Simulation summary

Q: What does binary-encounter-Bethe (BEB) theory on G0W0 levels//ωB97X-D3(BJ) give for gaseous Ta(NEt)Cl3 (name: trichloro(ethylimido)tantalum) (remark: not checked against measurements)?
A: The total electron-impact ionization cross section at 12 eV is 0.452 Å², the total electron-impact ionization cross section at 15 eV is 3.03 Å², the total electron-impact ionization cross section at 20 eV is 8.48 Å², the total electron-impact ionization cross section at 30 eV is 15.8 Å², the total electron-impact ionization cross section at 50 eV is 21.4 Å² and the total electron-impact ionization cross section at 70 eV is 22.4 Å².

Q: What does binary-encounter-Bethe (BEB) theory on Hartree-Fock orbitals with an ωB97M-V threshold give for gaseous TeO2Br2 (name: dibromodioxotellurium) (remark: not checked against measurements)?
A: The total electron-impact ionization cross section at 12 eV is 0.0448 Å².